Relaxed structures from a DFT study of a Si vacancy near the interface of HfSiO4 on Si(001)

They can include metastable forms and reference structures, such as a clean host or a free molecule. Learned potentials proposed many of the starting structures, and made any amorphous part.

A periodic cell (H4Hf19O88Si122, charge +1, net moment 1 μB), relaxed in r2SCAN:
233
Lattice="10.8885 0 0 0 10.8885 0 -1.2979 0.0441 32.6726" pbc="T T T"
O 9.228 1.411 0.144
O 1.179 3.921 0.073
O 3.575 6.8 0.08
Si 0.237 5.22 0.446
Si 4.812 5.76 0.432
Si 5.61 10.229 0.45
Si 8.09 2.489 0.624
Si 7.412 8.63 0.627
Si 10.339 0.331 0.679
Si 2.256 2.868 0.747
Si 2.536 7.917 0.721
Si 9.31 4.17 1.729
Si 6.463 1.226 1.761
Si 6.429 6.856 1.801
Si 3.826 4.135 1.897
Si 3.826 9.509 1.866
Si 9.173 9.554 1.875
Si 1.02 1.396 2.048
Si 1.085 6.718 2.056
Si 5.166 2.666 3.147
Si 7.863 5.467 3.09
Si 10.534 8.157 3.22
Si 2.441 10.865 3.234
Si 7.835 0.007 3.274
Si 10.554 2.829 3.292
Si 5.102 8.123 3.295
Si 2.482 5.411 3.378
Si 6.534 4.064 4.5
Si 3.782 1.365 4.575
Si 9.199 1.404 4.605
Si 9.164 6.801 4.561
Si 1.051 9.505 4.575
Si 6.48 9.514 4.621
Si 1.06 4.084 4.683
Si 3.793 6.793 4.712
Si 10.581 0.01 5.93
Si 2.415 2.684 5.984
Si 7.843 2.745 5.958
Si 5.182 5.382 5.962
Si 10.547 5.473 5.953
Si 7.838 8.147 5.969
Si 2.393 8.176 5.991
Si 5.118 10.89 5.958
Si 1.048 1.336 7.344
Si 6.49 1.36 7.308
Si 3.794 4.03 7.335
Si 9.213 4.095 7.321
Si 1.018 6.813 7.321
Si 6.49 6.779 7.339
Si 3.759 9.542 7.342
Si 9.215 9.531 7.298
Si 2.403 5.433 8.632
Si -0.322 2.721 8.682
Si 5.128 2.651 8.725
Si 7.849 5.435 8.704
Si -0.318 8.19 8.683
Si 5.119 8.159 8.69
Si 2.406 10.882 8.73
Si 7.84 10.883 8.665
Si 9.187 1.354 10.029
Si 6.506 4.034 10.044
Si 1.075 4.08 10.015
Si 3.722 6.801 10.017
Si 9.211 6.816 10.027
Si 3.799 1.275 10.139
Si 1.044 9.519 10.075
Si 6.485 9.526 10.059
Si 5.077 5.42 11.35
Si -0.312 5.456 11.347
Si 7.809 2.659 11.442
Si 2.464 2.75 11.392
Si 2.379 8.126 11.445
Si 7.866 8.21 11.428
Si -0.34 10.894 11.389
Si 5.126 10.739 11.575
Si 1.092 1.36 12.65
Si 6.574 6.658 12.59
Si 9.231 4.08 12.652
Si 3.781 4.127 12.811
Si 0.984 6.789 12.774
Si 9.21 9.577 12.818
Si 6.431 1.337 12.88
Si 3.775 9.249 12.993
Si -0.173 2.819 13.972
Si 7.843 5.395 14.064
Si 2.494 5.615 14.129
Si 2.414 10.895 14.06
Si 7.86 0.037 14.223
Si 5.116 2.791 14.238
Si -0.331 8.198 14.152
Si 3.941 7.401 14.935
Si 9.275 1.572 15.282
Si 1.117 4.162 15.426
Si 9.062 6.878 15.394
Si 3.648 1.416 15.491
Si 1.047 9.631 15.452
Si 6.496 4.189 15.595
Si 6.773 9.777 15.973
Si 5.527 6.245 16.321
Si -0.214 0.307 16.623
Si -0.513 5.373 16.555
Si 2.785 8.663 16.743
Si 8.297 3.072 16.814
Si 4.933 0.034 16.854
Si 2.015 2.511 16.889
Si 7.356 7.649 16.876
O 9.35 4.274 17.218
O 0.864 1.369 17.319
H 4.684 6.091 17.546
O 3.869 9.759 17.51
O 0.285 6.278 17.624
H 9.886 10.485 17.655
O 5.327 0.985 18.126
O 8.181 2.125 18.098
O 2.23 8.111 18.169
O 2.396 3.015 18.371
O 7.626 7.486 18.479
Hf 0.641 7.239 19.259
Si 4.788 1.09 19.64
O 3.166 0.717 19.656
O 9.938 8.608 19.729
O -0.297 0.518 19.811
Hf 3.272 9.474 19.886
Hf 8.856 1.781 19.954
Hf 1.547 2.17 20.02
O 9.867 5.942 19.995
O -0.091 3.317 20.138
O 4.215 7.791 20.093
O 4.379 5.106 20.23
O 1.308 9.289 20.158
O 7.534 0.431 20.28
O 5.123 2.515 20.284
O 1.985 6.319 20.289
O 8.353 3.7 20.434
Hf 8.275 7.313 20.359
Si -0.197 9.896 20.445
O 5.226 10.59 20.443
Si 9.745 4.449 20.712
Si 3.554 6.426 20.715
Si 4.271 3.702 21.027
O 2.725 3.264 21.107
O 7.624 9.025 21.246
Si 6.65 10.4 21.422
O 7.082 6.26 21.649
O 1.41 1.011 21.883
O 3.168 9.8 22.015
O -0.53 9.923 22.02
O 9.353 1.685 22.084
O 9.978 4.779 22.289
O 3.634 6.615 22.298
O 9.319 7.407 22.335
O 4.919 3.953 22.52
O 6.938 0.603 22.636
O 5.751 9.282 22.576
Si 2.69 0.339 22.7
O 3.864 1.39 22.899
Si 8.046 1.698 23.111
Si 9.687 6.084 23.216
Hf 7.365 8.041 23.178
Hf -0.156 0.411 23.299
Hf 6.587 5.072 23.342
Hf 4.156 8.223 23.318
O 7.371 3.144 23.356
O 5.755 7.003 23.887
O 2.111 8.02 24.014
O 1.876 0.04 24.084
O 8.276 5.955 24.052
Hf 4.588 2.719 24.198
O 0.07 6.224 24.174
O 8.935 1.018 24.333
O 7.858 9.183 24.638
Si 1.373 6.846 24.876
O -0.21 10.04 24.934
O 5.693 1.336 25.003
O 5.65 4.411 25.167
O 2.462 5.684 25.21
O 3.999 9.239 25.159
O 3.025 3.135 25.326
Hf 1.772 9.458 25.717
Hf 8.888 10.344 25.789
Si 2.538 4.409 26.207
O 0.994 7.707 26.195
Si 5.929 1.12 26.566
Si 4.552 9.29 26.688
O 7.467 0.704 26.9
O -1.036 1.191 26.941
O 1.077 4.293 26.928
O 5.669 8.179 27.063
O 5.084 10.753 27.074
Hf 5.724 4.442 27.216
O 1.218 10.64 27.213
O 5.638 2.513 27.297
O 3.597 4.624 27.448
O 8.992 9.183 27.389
O 3.182 9.123 27.519
O 7.638 4.729 27.743
Si 0.224 0.789 27.815
O 1.149 2.026 28.392
O 5.197 6.158 28.647
Si 5.812 7.664 28.621
Hf 8.419 1.111 28.668
Hf 0.611 4.103 28.774
O 9.581 3.215 28.887
Si 8.485 8.901 28.889
Si 8.657 4.606 28.993
O 7.397 7.688 28.993
O 3.554 0.85 29.07
O -0.913 5.619 29.063
O -0.578 0.313 29.177
O 5.262 3.82 29.543
O 7.852 10.278 29.45
Si 2.324 1.704 29.578
O 1.628 5.725 29.638
O 4.92 8.582 29.588
Hf 3.689 5.053 29.695
Hf 3.353 9.78 29.658
O 7.182 2.079 29.781
O -1.076 8.517 29.81
O 2.419 3.317 29.895
O 1.618 8.777 29.922
O 7.735 4.552 30.338
Si 6.556 3.403 30.427
Hf 0.18 7.02 30.39
O 1.582 0.677 30.604
Hf 0.201 10.106 30.731
O 3.977 5.385 31.593
O 3.83 10.246 31.576
O -0.945 6.098 31.722
H 6.534 8.261 31.933
O 6.11 3.186 31.959
O -1.044 10.787 32.043
O 0.403 8.428 32.057
H 1.659 2.202 32.332

A periodic cell (H4Hf19O88Si122, charge +2), relaxed in r2SCAN:
233
Lattice="10.8885 0 0 0 10.8885 0 -1.2979 0.0441 32.6726" pbc="T T T"
O 1.182 3.908 0.083
O 3.582 6.791 0.1
O 9.228 1.4 0.159
Si 0.241 5.208 0.441
Si 4.816 5.746 0.432
Si 5.607 10.216 0.452
Si 8.09 2.48 0.626
Si 7.412 8.617 0.628
Si 10.34 0.319 0.684
Si 2.26 2.851 0.747
Si 2.534 7.905 0.722
Si 9.316 4.159 1.738
Si 6.463 1.214 1.764
Si 6.433 6.843 1.806
Si 3.829 4.12 1.9
Si 3.827 9.496 1.875
Si 9.172 9.54 1.878
Si 1.022 1.385 2.055
Si 1.084 6.705 2.063
Si 5.167 2.651 3.148
Si 7.863 5.452 3.093
Si 10.533 8.142 3.221
Si 2.44 10.85 3.238
Si 10.556 2.816 3.295
Si 5.101 8.106 3.297
Si 7.838 10.884 3.274
Si 2.481 5.393 3.375
Si 6.532 4.05 4.501
Si 3.781 1.354 4.577
Si 9.197 1.391 4.608
Si 9.163 6.787 4.563
Si 1.048 9.492 4.576
Si 6.48 9.505 4.621
Si 1.06 4.072 4.688
Si 3.791 6.78 4.712
Si 10.579 10.882 5.931
Si 2.414 2.67 5.984
Si 7.839 2.73 5.959
Si 5.179 5.365 5.961
Si 10.547 5.459 5.954
Si 7.837 8.132 5.967
Si 2.39 8.16 5.989
Si 5.114 10.877 5.957
Si 1.043 1.323 7.34
Si 6.485 1.349 7.308
Si 3.789 4.019 7.334
Si 9.208 4.082 7.318
Si 1.016 6.8 7.32
Si 6.483 6.769 7.332
Si 3.754 9.53 7.338
Si 9.21 9.517 7.295
Si 2.399 5.418 8.632
Si 5.119 2.639 8.724
Si -0.328 2.704 8.678
Si 7.843 5.42 8.696
Si 5.113 8.144 8.684
Si -0.321 8.173 8.681
Si 2.4 10.867 8.724
Si 7.832 10.867 8.662
Si 9.177 1.338 10.022
Si 6.497 4.028 10.04
Si 1.067 4.065 10.008
Si 3.718 6.791 10.013
Si 9.205 6.799 10.019
Si 3.789 1.262 10.134
Si 1.037 9.508 10.068
Si 6.476 9.511 10.052
Si -0.321 5.433 11.341
Si 7.8 2.647 11.431
Si 2.451 2.734 11.389
Si 5.069 5.412 11.352
Si 2.373 8.111 11.437
Si 7.857 8.189 11.414
Si -0.349 10.879 11.38
Si 5.113 10.724 11.567
Si 1.074 1.345 12.645
Si 9.217 4.064 12.648
Si 6.574 6.65 12.593
Si 3.769 4.115 12.802
Si 0.974 6.775 12.76
Si 9.203 9.551 12.8
Si 6.406 1.336 12.864
Si 3.764 9.239 12.994
Si -0.207 2.785 13.969
Si 7.841 5.38 14.067
Si 2.477 5.597 14.118
Si -0.336 8.177 14.141
Si 2.396 10.883 14.056
Si 5.103 2.784 14.242
Si 7.82 10.881 14.184
Si 3.915 7.4 14.938
Si 9.226 1.532 15.282
Si 1.103 4.13 15.409
Si 9.078 6.848 15.395
Si 1.031 9.612 15.442
Si 3.634 1.402 15.482
Si 6.488 4.182 15.597
Si 6.779 9.773 15.979
Si 5.52 6.252 16.306
Si -0.247 0.27 16.612
Si -0.512 5.338 16.567
Si 2.764 8.657 16.747
Si 8.271 3.044 16.824
Si 4.911 0.032 16.869
Si 1.989 2.483 16.889
Si 7.372 7.627 16.875
O 9.341 4.236 17.203
O 0.832 1.343 17.273
O 3.86 9.746 17.494
H 4.703 6.116 17.552
O 0.286 6.227 17.641
H 9.867 10.451 17.657
O 5.322 0.975 18.132
O 8.164 2.096 18.104
O 2.197 8.088 18.15
O 2.36 2.985 18.368
O 7.617 7.485 18.476
Hf 0.64 7.223 19.262
O 3.165 0.715 19.661
Si 4.786 1.088 19.651
O 9.938 8.597 19.729
O -0.298 0.507 19.812
Hf 8.854 1.766 19.968
O 9.856 5.931 19.997
Hf 3.274 9.483 19.954
Hf 1.545 2.169 20.055
O -0.095 3.31 20.149
O 4.207 7.787 20.068
O 4.383 5.104 20.228
O 1.307 9.28 20.166
O 7.528 0.419 20.287
O 5.125 2.515 20.284
O 1.985 6.312 20.294
O 8.348 3.687 20.432
Hf 8.272 7.304 20.371
Si -0.199 9.885 20.449
O 5.221 10.59 20.459
Si 9.736 4.44 20.718
Si 3.558 6.426 20.709
Si 4.28 3.705 21.033
O 2.732 3.269 21.115
O 7.624 9.017 21.255
Si 6.649 10.391 21.437
O 7.082 6.253 21.654
O 1.412 1.006 21.898
O 3.166 9.8 22.039
O -0.53 9.916 22.024
O 9.348 1.673 22.088
O 9.968 4.769 22.294
O 3.646 6.625 22.289
O 9.321 7.4 22.332
O 4.927 3.952 22.525
O 6.936 0.596 22.646
O 5.748 9.27 22.584
Si 2.689 0.343 22.726
O 3.867 1.39 22.904
Si 8.046 1.689 23.122
Si 9.691 6.079 23.219
Hf 7.37 8.032 23.189
Hf -0.16 0.397 23.314
Hf 4.167 8.207 23.347
O 7.376 3.138 23.365
Hf 6.595 5.061 23.355
O 5.761 6.993 23.903
O 2.119 8.013 24.025
O 1.874 0.042 24.104
O 8.28 5.959 24.057
Hf 4.591 2.717 24.209
O 0.078 6.217 24.171
O 8.938 1.009 24.34
O 7.856 9.181 24.642
Si 1.377 6.837 24.882
O -0.212 10.026 24.942
O 5.692 1.332 25.011
O 5.654 4.405 25.172
O 2.468 5.675 25.214
O 3.998 9.238 25.175
O 3.028 3.126 25.335
Hf 1.771 9.447 25.732
Hf 8.887 10.335 25.801
Si 2.539 4.401 26.213
O 0.995 7.694 26.203
Si 5.929 1.116 26.574
Si 4.554 9.289 26.702
O 7.465 0.693 26.906
O -1.038 1.181 26.947
O 1.077 4.287 26.931
O 5.672 8.18 27.077
O 5.078 10.754 27.086
Hf 5.728 4.439 27.223
O 1.209 10.62 27.233
O 5.648 2.511 27.305
O 8.988 9.171 27.397
O 3.597 4.615 27.456
O 3.183 9.115 27.533
Si 0.221 0.78 27.823
O 7.638 4.729 27.751
O 1.151 2.017 28.393
Si 5.81 7.659 28.633
Hf 8.414 1.107 28.674
O 5.194 6.153 28.653
Hf 0.612 4.094 28.776
O 9.58 3.212 28.89
Si 8.479 8.895 28.898
Si 8.658 4.603 29
O 7.394 7.681 29.009
O 3.556 0.84 29.079
O -0.912 5.616 29.069
O -0.584 0.313 29.188
O 7.849 10.274 29.457
Si 2.324 1.695 29.58
O 5.264 3.815 29.55
O 1.63 5.718 29.641
O 4.915 8.574 29.602
Hf 3.688 5.045 29.693
Hf 3.347 9.77 29.659
O 7.184 2.072 29.797
O -1.079 8.513 29.817
O 2.418 3.308 29.9
O 1.61 8.763 29.925
O 7.738 4.548 30.347
Si 6.558 3.399 30.433
Hf 0.181 7.014 30.38
O 1.581 0.665 30.605
Hf 0.198 10.098 30.73
O 3.979 5.376 31.597
O 3.82 10.234 31.585
O -0.939 6.091 31.727
H 6.536 8.247 31.935
O 6.112 3.184 31.969
O 0.405 8.418 32.063
O -1.039 10.775 32.054
H 1.66 2.184 32.332

A periodic cell (H4Hf19O88Si122, charge +2), relaxed in r2SCAN:
233
Lattice="10.8885 0 0 0 10.8885 0 -1.2979 0.0441 32.6726" pbc="T T T"
O 1.166 3.903 0.081
O 3.565 6.786 0.096
O 9.212 1.393 0.16
Si 0.232 5.208 0.441
Si 4.802 5.745 0.44
Si 5.601 10.215 0.471
Si 8.079 2.478 0.63
Si 7.398 8.61 0.636
Si 10.327 0.315 0.685
Si 2.243 2.846 0.748
Si 2.525 7.903 0.731
Si 9.304 4.156 1.739
Si 6.452 1.214 1.771
Si 6.417 6.838 1.815
Si 3.812 4.114 1.899
Si 3.816 9.491 1.884
Si 9.161 9.533 1.879
Si 1.006 1.38 2.058
Si 1.071 6.702 2.066
Si 7.846 5.443 3.095
Si 5.148 2.645 3.15
Si 10.515 8.133 3.222
Si 2.421 10.842 3.24
Si 10.539 2.81 3.296
Si 5.084 8.099 3.305
Si 7.824 10.876 3.276
Si 2.464 5.383 3.376
Si 6.513 4.041 4.502
Si 3.762 1.346 4.577
Si 9.179 1.383 4.609
Si 9.145 6.778 4.564
Si 1.029 9.483 4.576
Si 6.464 9.497 4.622
Si 1.042 4.064 4.688
Si 3.771 6.77 4.714
Si 10.558 10.87 5.929
Si 2.392 2.659 5.983
Si 7.817 2.718 5.958
Si 5.158 5.353 5.959
Si 10.525 5.447 5.954
Si 2.366 8.148 5.988
Si 7.816 8.12 5.966
Si 5.093 10.866 5.956
Si 1.02 1.312 7.336
Si 6.462 1.337 7.307
Si 3.767 4.009 7.33
Si 9.185 4.069 7.316
Si 0.992 6.789 7.319
Si 6.462 6.756 7.331
Si 3.731 9.517 7.334
Si 9.189 9.505 7.293
Si 2.375 5.405 8.627
Si 5.094 2.628 8.72
Si 10.534 2.688 8.674
Si 7.818 5.404 8.694
Si 5.088 8.129 8.678
Si 10.538 8.155 8.68
Si 2.372 10.852 8.716
Si 7.809 10.851 8.657
Si 9.15 1.323 10.019
Si 6.471 4.014 10.038
Si 1.037 4.053 9.999
Si 3.695 6.775 10.009
Si 9.173 6.783 10.02
Si 6.452 9.494 10.044
Si 3.759 1.25 10.121
Si 1.007 9.493 10.059
Si -0.35 5.414 11.338
Si 7.773 2.631 11.429
Si 2.416 2.718 11.374
Si 5.045 5.395 11.351
Si 2.345 8.098 11.423
Si 7.815 8.159 11.412
Si -0.383 10.855 11.376
Si 5.087 10.714 11.544
Si 1.039 1.331 12.627
Si 9.184 4.049 12.649
Si 6.512 6.65 12.626
Si 0.95 6.76 12.749
Si 3.737 4.092 12.786
Si 9.165 9.519 12.79
Si 6.375 1.315 12.854
Si 3.741 9.238 12.962
Si -0.245 2.757 13.964
Si 2.375 10.879 14.029
Si 7.81 5.364 14.071
Si 2.462 5.586 14.098
Si -0.367 8.152 14.132
Si 5.068 2.761 14.229
Si 7.771 10.838 14.169
Si 3.937 7.394 14.88
Si 9.184 1.476 15.264
Si 1.081 4.112 15.382
Si 9.058 6.824 15.405
Si 1.016 9.6 15.396
Si 3.607 1.381 15.478
Si 6.449 4.153 15.587
Si 6.718 9.726 15.961
Si 5.499 6.232 16.306
Si -0.262 0.238 16.589
Si -0.558 5.268 16.551
Si 2.744 8.623 16.683
Si 8.213 2.972 16.804
Si 1.959 2.471 16.866
Si 7.355 7.605 16.891
Si 4.854 10.875 16.871
O 9.287 4.16 17.146
O 0.799 1.335 17.227
H 4.644 6.107 17.525
O 3.787 9.715 17.492
O 0.2 6.049 17.715
H 9.875 10.419 17.652
O 2.094 7.88 17.934
O 5.32 0.927 18.126
O 8.134 2.062 18.115
O 2.329 2.968 18.35
O 7.624 7.497 18.493
Hf 0.673 7.188 19.196
Si 4.824 1.128 19.647
O 3.205 0.76 19.69
O 10 8.591 19.717
O -0.251 0.52 19.804
O 4.164 7.819 19.941
Hf 8.888 1.768 19.96
O 9.843 5.931 20.035
Hf 1.572 2.203 20.072
O 1.39 9.313 20.061
Hf 3.352 9.569 20.119
O -0.081 3.322 20.175
O 4.422 5.147 20.219
O 7.567 0.424 20.305
O 5.168 2.564 20.253
O 1.993 6.3 20.285
Hf 8.315 7.324 20.377
Si -0.122 9.886 20.408
O 8.361 3.669 20.457
O 5.257 10.652 20.509
Si 9.74 4.443 20.747
Si 3.57 6.468 20.654
Si 4.325 3.747 21.024
O 2.778 3.306 21.105
O 7.67 9.039 21.286
Si 6.696 10.411 21.46
O 7.121 6.271 21.669
O 1.445 1.048 21.931
O -0.413 9.904 21.993
O 9.38 1.657 22.091
O 3.184 9.846 22.125
O 3.689 6.732 22.225
O 9.973 4.77 22.325
O 9.357 7.42 22.355
O 4.968 3.985 22.521
O 5.767 9.269 22.585
O 6.966 0.606 22.674
Si 2.71 0.41 22.789
O 3.903 1.438 22.918
Si 8.086 1.697 23.133
Si 9.724 6.095 23.235
Hf 7.411 8.037 23.202
Hf -0.134 0.388 23.309
O 7.416 3.146 23.38
Hf 6.645 5.069 23.358
Hf 4.221 8.209 23.404
O 5.793 6.992 23.927
O 8.313 5.987 24.079
O 2.163 8.025 24.053
O 1.89 0.101 24.157
Hf 4.633 2.757 24.228
O 0.117 6.227 24.178
O 8.977 1.017 24.35
O 7.87 9.204 24.647
Si 1.408 6.85 24.901
O -0.189 10.014 24.937
O 5.701 1.343 25.023
O 5.69 4.425 25.18
O 2.501 5.69 25.227
O 4.021 9.284 25.203
O 3.06 3.144 25.343
Hf 1.794 9.46 25.755
Hf 8.917 10.344 25.81
Si 2.562 4.413 26.225
O 1.019 7.703 26.221
Si 5.951 1.133 26.586
Si 4.572 9.321 26.731
O 7.487 0.705 26.905
O 1.098 4.298 26.936
O -1.02 1.189 26.954
O 5.686 8.204 27.094
O 5.099 10.782 27.122
Hf 5.749 4.461 27.239
O 5.68 2.534 27.31
O 1.211 10.617 27.255
O 9.003 9.174 27.401
O 3.616 4.626 27.468
O 3.197 9.136 27.552
Si 0.232 0.79 27.84
O 7.656 4.75 27.765
O 1.166 2.026 28.401
Si 5.822 7.677 28.649
Hf 8.425 1.118 28.68
O 5.204 6.171 28.663
Hf 0.626 4.105 28.781
O 9.594 3.222 28.897
Si 8.492 8.903 28.903
Si 8.674 4.614 29.014
O 7.406 7.691 29.021
O 3.569 0.853 29.098
O -0.896 5.625 29.078
O -0.577 0.328 29.202
O 7.859 10.283 29.456
Si 2.335 1.705 29.594
O 5.281 3.832 29.551
O 1.643 5.728 29.645
O 4.926 8.59 29.619
Hf 3.698 5.056 29.703
Hf 3.354 9.783 29.681
O 7.194 2.081 29.801
O -1.067 8.522 29.823
O 2.428 3.319 29.91
O 1.619 8.77 29.942
Si 6.568 3.407 30.44
O 7.752 4.553 30.36
Hf 0.193 7.023 30.393
O 1.588 0.672 30.613
Hf 0.203 10.106 30.742
O 3.98 5.38 31.607
O 3.818 10.24 31.602
O -0.935 6.096 31.73
H 6.515 8.242 31.941
O 6.108 3.186 31.97
O 0.399 8.427 32.074
O -1.047 10.78 32.054
H 1.642 2.178 32.333

A periodic cell (H4Hf19O88Si122, charge +2), relaxed in r2SCAN:
233
Lattice="10.8885 0 0 0 10.8885 0 -1.2979 0.0441 32.6726" pbc="T T T"
O 1.163 3.946 0.085
O 3.573 6.837 0.101
O 9.21 1.439 0.162
Si 0.223 5.246 0.447
Si 4.801 5.784 0.431
Si 5.587 10.254 0.46
Si 8.072 2.519 0.63
Si 7.396 8.658 0.628
Si 10.321 0.355 0.686
Si 2.244 2.89 0.748
Si 2.518 7.943 0.728
Si 9.296 4.198 1.74
Si 6.445 1.254 1.768
Si 6.421 6.879 1.802
Si 3.812 4.16 1.896
Si 3.806 9.539 1.887
Si 9.155 9.579 1.879
Si 1.004 1.424 2.051
Si 1.069 6.742 2.064
Si 7.85 5.495 3.099
Si 2.414 0.009 3.25
Si 5.151 2.698 3.151
Si 10.516 8.181 3.22
Si 7.822 0.035 3.275
Si 10.539 2.852 3.294
Si 5.094 8.145 3.293
Si 2.468 5.431 3.376
Si 6.518 4.093 4.509
Si 3.77 1.4 4.582
Si 9.179 1.432 4.608
Si 9.155 6.829 4.57
Si 1.016 9.536 4.584
Si 6.469 9.543 4.62
Si 1.046 4.111 4.682
Si 3.78 6.823 4.703
Si 10.538 0.034 5.946
Si 5.109 0.031 5.955
Si 2.395 2.718 5.988
Si 7.829 2.769 5.962
Si 5.168 5.422 5.964
Si 10.535 5.492 5.954
Si 2.383 8.21 5.972
Si 7.823 8.17 5.972
Si 1.026 1.36 7.332
Si 6.469 1.389 7.314
Si 3.783 4.076 7.33
Si 9.197 4.12 7.324
Si 1.017 6.854 7.301
Si 3.748 9.568 7.327
Si 9.154 9.569 7.333
Si 6.486 6.811 7.35
Si 2.378 5.475 8.626
Si 2.404 0.028 8.701
Si 7.755 0.016 8.727
Si -0.342 2.734 8.672
Si 5.131 2.709 8.708
Si 7.843 5.454 8.709
Si 5.11 8.204 8.688
Si 10.54 8.187 8.652
Si 9.167 1.37 10.027
Si 1.044 4.125 9.989
Si 3.78 6.811 10.025
Si 9.193 6.86 10.032
Si 1.021 9.561 10.028
Si 3.761 1.364 10.093
Si 6.481 4.079 10.061
Si 6.351 9.561 10.176
Si -0.324 5.471 11.336
Si 2.234 8.018 11.273
Si -0.346 0.017 11.371
Si 7.798 2.678 11.419
Si 2.448 2.826 11.351
Si 5.122 5.457 11.402
Si 7.85 8.216 11.412
Si 4.9 10.869 11.674
Si 1.139 1.362 12.581
Si 9.226 4.081 12.651
Si 6.491 6.83 12.725
Si 3.817 4.115 12.811
Si 1.023 6.767 12.815
Si 9.222 9.554 12.781
Si 6.431 1.338 12.865
Si 2.736 0.021 13.71
Si -0.207 2.728 13.94
Si 7.88 5.417 14.074
Si -0.295 8.196 14.133
Si 5.174 2.784 14.237
Si 2.466 5.469 14.173
Si 5.274 8.174 14.22
Si 7.852 10.873 14.177
Si 1.355 9.588 15.144
Si 9.328 1.418 15.277
Si 3.711 1.359 15.411
Si 1.075 4.029 15.396
Si 9.144 6.835 15.432
Si 3.824 6.875 15.525
Si 6.626 4.083 15.58
Si 6.575 9.526 15.673
Si -0.006 0.13 16.422
Si -0.466 5.285 16.591
Si 5.636 5.896 16.681
Si 2.031 2.412 16.837
Si 8.387 2.941 16.799
Si 2.747 8.572 16.786
Si 4.921 10.811 16.805
Si 7.361 7.542 16.884
O 0.945 1.216 17.227
O 9.386 4.183 17.225
O 3.877 9.654 17.445
H -0.633 10.094 17.405
O 0.361 6.159 17.658
O 5.358 0.841 18.086
O 8.213 2.013 18.083
H 5.189 5.601 18.067
O 1.99 8.296 18.191
O 2.376 2.933 18.319
O 7.625 7.558 18.486
Hf 0.587 7.197 19.287
O 3.161 0.662 19.597
Si 4.794 1.025 19.594
O 9.91 8.586 19.745
O -0.306 0.46 19.79
Hf 8.85 1.724 19.963
Hf 1.538 2.133 20.012
O 9.818 5.91 19.978
O 4.154 7.766 19.962
Hf 3.2 9.465 19.975
O -0.091 3.29 20.133
O 5.102 2.477 20.205
O 4.368 5.08 20.216
O 7.506 0.404 20.294
O 1.975 6.284 20.257
O 1.268 9.213 20.344
O 8.34 3.652 20.401
Hf 8.245 7.307 20.379
Si -0.232 9.86 20.487
O 5.202 10.565 20.469
Si 9.721 4.412 20.697
Si 3.547 6.416 20.667
Si 4.276 3.662 20.993
O 2.728 3.224 21.071
O 7.598 9.008 21.27
Si 6.623 10.384 21.447
O 7.052 6.244 21.647
O 1.397 0.975 21.868
O -0.628 9.937 22.046
O 9.336 1.68 22.088
O 3.173 9.795 22.061
O 3.653 6.662 22.238
O 9.951 4.755 22.272
O 9.304 7.384 22.323
O 4.919 3.917 22.488
O 6.916 0.598 22.649
O 5.734 9.267 22.605
Si 2.669 0.335 22.725
O 3.837 1.393 22.902
Si 8.028 1.692 23.116
Si 9.673 6.06 23.205
Hf 7.355 8.025 23.201
Hf -0.185 0.408 23.317
Hf 6.569 5.053 23.339
O 7.363 3.142 23.357
Hf 4.152 8.207 23.359
O 5.743 6.985 23.909
O 8.262 5.943 24.043
O 2.1 8.011 24.018
O 1.846 0.047 24.1
Hf 4.563 2.719 24.201
O 0.061 6.207 24.155
O 8.916 1.017 24.34
O 7.84 9.175 24.65
Si 1.353 6.838 24.873
O -0.236 10.034 24.945
O 5.666 1.341 25.011
O 5.624 4.406 25.158
O 2.449 5.681 25.206
O 3.966 9.25 25.182
O 3.002 3.132 25.33
Hf 1.741 9.452 25.731
Hf 8.862 10.344 25.804
Si 2.518 4.409 26.208
O 0.966 7.696 26.192
Si 5.904 1.129 26.575
Si 4.522 9.309 26.709
O 7.438 0.699 26.906
O -1.064 1.196 26.944
O 1.057 4.303 26.928
O 5.649 8.207 27.081
O 5.041 10.777 27.09
Hf 5.705 4.455 27.214
O 1.185 10.638 27.224
O 5.634 2.528 27.304
O 3.578 4.627 27.449
O 8.968 9.185 27.402
O 3.153 9.128 27.541
O 7.615 4.753 27.744
Si 0.197 0.798 27.819
O 1.127 2.035 28.391
O 5.169 6.172 28.645
Si 5.786 7.679 28.635
Hf 8.39 1.125 28.672
Hf 0.589 4.116 28.773
O 9.558 3.235 28.883
Si 8.456 8.913 28.903
Si 8.636 4.628 28.993
O 7.37 7.7 29.013
O 3.529 0.857 29.083
O -0.932 5.639 29.067
O -0.607 0.331 29.185
O 5.243 3.835 29.548
O 7.826 10.293 29.458
Si 2.298 1.715 29.581
O 1.609 5.74 29.639
O 4.891 8.59 29.608
Hf 3.667 5.066 29.692
Hf 3.325 9.789 29.667
O 7.165 2.095 29.797
O -1.103 8.534 29.824
O 2.395 3.329 29.896
O 1.586 8.788 29.928
O 7.717 4.573 30.34
Si 6.539 3.424 30.431
Hf 0.163 7.039 30.382
O 1.553 0.693 30.611
Hf 0.173 10.125 30.735
O 3.955 5.406 31.594
O 3.795 10.259 31.594
O -0.96 6.125 31.73
H 6.52 8.295 31.933
O 6.095 3.216 31.968
O 0.388 8.452 32.069
O -1.066 10.809 32.052
H 1.642 2.222 32.332
